First-principles data

According to r²SCAN+rVV10 + transition-state theory with a kT/h prefactor, a Si dangling bond back-bonded to three Si atoms near the HfSiO₄/Si(001) interface (0.6 Å into the Si from interface 1, the upper (001) face of Si against HfSiO4, total charge 0, reaction: Si• + H2S → Si-SH + H) (remark: one path at one site in one model; a route with other bond changes is lower; the released atom ends up bonded, not free; an end point may not be fully relaxed; more than one step, with one saddle converged; not checked against measurements) has a log10 of the ZPE-corrected reverse rate constant in s⁻¹ at 125 °C of 9.5 and a log10 of the ZPE-corrected reverse rate constant in s⁻¹ at 400 °C of 11.1. At the ωB97X-D3(BJ) level, gaseous VHEt3 (name: triethylhydridovanadium) shows a largest C–V–H bond angle of 114 deg.